DFT results

With rev-vdW-DF2, we obtain for SiClCH₂CHCH₂ on the Co/Si-terminated (100) surface of CoSi a Si-Cl bond length within the adsorbate of 2.25 Å.